| formula | case | theory | minimum Al–Ru bond length [angstrom] | Al-Ru bond length (max) [angstrom] | length of the shortest aluminum–aluminum bond [angstrom] | d_max(Al–Al) [angstrom] | aluminum–oxygen bond distance to the adsorbate [angstrom] |
|---|---|---|---|---|---|---|---|
| pristine RuAl(110) | surface Al atom (bonded to 6 Ru and 3 Al, and to O of the adsorbate; level with the adsorbate-free surface's top heavy atom) beside intact adsorbed OH, adsorbed at an areal density of 1.00/nm² | r2SCAN+rVV10 | 2.49 | 2.79 | 2.84 | 2.98 | 1.83 |